## Ni₄ZnGe₃ [#146]
r2SCAN results
crystal density: 8.70 g cm⁻³
cohesive energy Ec: 4.16 eV atom⁻¹
total density of states (TDOS) at EF: 0.479 per eV per atom